Calculated properties

r²SCANh run on Bi7Cd16GaSb8O48 in R3 finished: magnetization M = 0.00 Bohr magnetons per atom
r2SCAN run on B1 vanadium monocarbide finished: magnetization M = 0.00 Bohr magnetons per atom
r²SCAN+rVV10 run on stannite Cu2BeSnSe4 in I-42m finished: magnetization M = 0.00 Bohr magnetons per atom
r²SCAN+rVV10 run on Ag3SbTe2S2 in C2 finished: magnetization M = 0.00 Bohr magnetons per atom